Within r2SCAN+rVV10, the AlCl3/cubic TaN(100) adsorption system (bare surface, distorted) (molecular adsorbate, areal density 0.65 nm⁻²) (remark: the thin slab distorts; the surface is metastable, as it has a lower form) is found to have a shortest interfacial Cl-Ta bond, adsorbate Cl to substrate Ta of 2.65 Å, a shortest interfacial Al-N bond, adsorbate Al to substrate N of 1.83 Å and a largest change in d(Al–Cl) from the free to the adsorbed molecule of 0.139 Å.
AlCl3 on am-Ta2O5 with a surface OH concentration of 4.7×10¹⁴ cm⁻² (molecular adsorbate, areal density 0.79 nm⁻²) was studied in r2SCAN+rVV10 (remark: partly dissociated, with a bond stretched by over 18%; one small patch, and a learned potential made the glass; the surface is metastable, as it has a lower form), where its shortest interfacial Cl-Ta bond, adsorbate Cl to substrate Ta equals 2.54 Å, its shortest interfacial Al-O bond, adsorbate Al to substrate O equals 1.86 Å, its shortest H-bond distance r(H···Cl), surface O-H donor equals 2.19 Å and its largest change in d(Al–Cl) from the free to the adsorbed molecule equals 0.382 Å.